We ran hybrid DFT (HSE06) on carbon interstitial near the interface of nitrided SiO2 on polar 4H-SiC surfaces (5.4 Å into the 4H-SiC from interface 2, the C face, (000-1), of 4H-SiC against nitrided SiO2, bonded to 1 C + 2 Si at charge +2, bonded to 4 Si at charge -2) (remark: one site in one model) and found that its net spin polarization N↑ − N↓ in charge state -1 is 1 μ_B, its shortest bond distance from the C atom, to a neighboring C, charge state -1 is 1.406 Å, its IAO atomic charge of C for the defect in charge state -1 is -0.68 e and its largest Hirshfeld-projected spin on any one atom, an C atom, charge state -1 is 0.41 μ_B.

We ran hybrid DFT (HSE06) on B interstitial close to the Si(001)/Si4O5N2 interface (0.5 Å into the amorphous Si4O5N2 from interface 2, bonded to 1 O + 2 Si at charge +1, bonded to 1 N + 1 O + 1 Si at charge -1) (remark: one site in one model) and found that its net spin polarization N↑ − N↓ in charge state 0 is 1 μ_B, its shortest bond length of the B atom, to O, charge state 0 is 1.360 Å, its IAO atomic charge of B for the defect in charge state 0 is 0.15 e and its largest Hirshfeld-projected spin on any one atom, an Si atom, charge state 0 is 0.48 μ_B.